Calculated properties

| crystal | space group | case | functional | remark | result |
|---|---|---|---|---|---|
| Al3B2P3Sb2 | No. 160 | - | HSE06 hybrid DFT | - | D(E) averaged from about 0.2 eV below to about 0.2 eV above EF 0.089 states/eV per atom |
| orthorhombic RuB2 | - | (100) in-plane biaxial strain of +1%, no out-of-plane cell relaxation | vdW-DF-cx | - | D(E) averaged from about 0.2 eV below to about 0.2 eV above EF 0.211 states/eV per atom; strain-induced change in total energy 4.065 meV atom⁻¹; average in-plane stress (σxx + σyy)/2 (tensile > 0) 7.486 GPa |
| Rb2PdF5 | No. 123 | +1.2% biaxial strain parallel to (100) | r2SCAN+SOC | - | D(E) averaged from about 0.2 eV below to about 0.2 eV above EF 0.071 states/eV per atom; strain-induced change in total energy 1.425 meV atom⁻¹; average in-plane stress (σxx + σyy)/2 (tensile > 0) 0.956 GPa |
| TiPtCu | No. 129 | - | HSE06 hybrid DFT | - | D(E) averaged from about 0.2 eV below to about 0.2 eV above EF 0.262 states/eV per atom |
| V6RuCo | No. 200 | - | r2SCAN meta-GGA | - | D(E) averaged from about 0.2 eV below to about 0.2 eV above EF 0.765 states/eV per atom |
| MoI6 | No. 148 | at 8 GPa | SCAN | - | D(E) averaged from about 0.2 eV below to about 0.2 eV above EF 0.514 states/eV per atom |
| Ta2Nb2CN | No. 156 | -1% biaxial strain parallel to (0001) | DFT (PBEsol) | - | D(E) averaged from about 0.2 eV below to about 0.2 eV above EF 0.380 states/eV per atom; strain-induced change in total energy 4.278 meV atom⁻¹; average in-plane stress (σxx + σyy)/2 (tensile > 0) -4.874 GPa |
| VZr2S3Se3 | No. 156 | - | DFT (PBEsol) | - | D(E) averaged from about 0.2 eV below to about 0.2 eV above EF 0.290 states/eV per atom; electron spin polarization in an energy window around EF 67.85 %; largest on-site spin moment 1.569 Bohr magnetons |
| TiMoSi2C4 | No. 156 | at 12 GPa | r2SCAN meta-GGA | - | D(E) averaged from about 0.2 eV below to about 0.2 eV above EF 0.217 states/eV per atom |
| TiNbRu6 | No. 123 | - | WC | - | D(E) averaged from about 0.2 eV below to about 0.2 eV above EF 1.190 states/eV per atom |
| Hf2Sn | Cmmm | +1% biaxial strain in the (100) plane | DFT (PBEsol) | - | D(E) averaged from about 0.2 eV below to about 0.2 eV above EF 0.675 states/eV per atom; strain-induced change in total energy 1.829 meV atom⁻¹; average in-plane stress (σxx + σyy)/2 (tensile > 0) 1.320 GPa |
| YGa3 | No. 221 | - | vdW-DF3-opt2 | - | D(E) averaged from about 0.2 eV below to about 0.2 eV above EF 0.414 states/eV per atom; avg. Fermi velocity vF 7.456 10⁵ m/s |
| PdNi2Sn | No. 123 | - | AM05 | doubtful: the average over energy may be far from the value at the Fermi level itself, and can even change the other way | D(E) averaged from about 0.2 eV below to about 0.2 eV above EF 0.613 states/eV per atom |
| HfZr4Cu | P4/mmm | - | LDA (VWN) | - | D(E) averaged from about 0.2 eV below to about 0.2 eV above EF 1.223 states/eV per atom |
| Pd4AuCuSn2 | No. 38 | - | SOGGA | - | D(E) averaged from about 0.2 eV below to about 0.2 eV above EF 0.429 states/eV per atom |
| TiW2Ga | No. 123 | - | AM05 | - | D(E) averaged from about 0.2 eV below to about 0.2 eV above EF 0.519 states/eV per atom; avg. Fermi velocity vF 4.934 10⁵ m/s |
| MoCoP | No. 189 | - | DFT (PBEsol) | - | D(E) averaged from about 0.2 eV below to about 0.2 eV above EF 0.708 states/eV per atom; arithmetic mean of the Voigt and Reuss shear moduli 142.3 GPa; Young's modulus (Voigt–Reuss–Hill average) 365.0 GPa; C11 476.0 GPa; C12 197.9 GPa; C13 186.4 GPa |
| Ga2AlN2P | No. 156 | +1% biaxial strain parallel to (11-20) | DFT (PBEsol) | - | D(E) averaged from about 0.2 eV below to about 0.2 eV above EF 0.102 states/eV per atom; Drude ħω_p (rms average over x, y and z) 2.250 eV; orientationally averaged ρλ figure of merit 50.06 10⁻¹⁶ Ω m²; strain-induced change in total energy 2.473 meV atom⁻¹; average in-plane stress (σxx + σyy)/2 (tensile > 0) 2.852 GPa |
| TiZn | No. 129 | - | WC | doubtful | D(E) averaged from about 0.2 eV below to about 0.2 eV above EF 0.860 states/eV per atom; avg. Fermi velocity vF 2.660 10⁵ m/s |
| Pd2AgCu3 | No. 123 | - | DFT (PBEsol) | - | D(E) averaged from about 0.2 eV below to about 0.2 eV above EF 0.249 states/eV per atom; arithmetic mean of the Voigt and Reuss shear moduli 47.03 GPa; Young's modulus (Voigt–Reuss–Hill average) 129.0 GPa; C11 181.1 GPa; C12 163.4 GPa; C13 155.4 GPa |
| Pt5Au | P4/mmm | -1.2% biaxial strain in the (001) plane | HSE06 hybrid DFT | - | D(E) averaged from about 0.2 eV below to about 0.2 eV above EF 1.032 states/eV per atom; average in-plane stress (σxx + σyy)/2 (tensile > 0) -1.944 GPa |
| NiAu3 | P4/mmm | -4.5% biaxial strain in the (001) plane, other dimensions held | HSE06 hybrid DFT | - | D(E) averaged from about 0.2 eV below to about 0.2 eV above EF 0.302 states/eV per atom; avg. Fermi velocity vF 8.355 10⁵ m/s; strain-induced change in total energy 75.97 meV atom⁻¹; average in-plane stress (σxx + σyy)/2 (tensile > 0) -19.53 GPa |
| Y4InZn | P4/mmm | on the lattice of Y4AuZn | DFT-LDA | - | D(E) averaged from about 0.2 eV below to about 0.2 eV above EF 1.165 states/eV per atom |
| Ca2NiPtIn4 | No. 38 | - | v2-sregTM | - | D(E) averaged from about 0.2 eV below to about 0.2 eV above EF 0.421 states/eV per atom |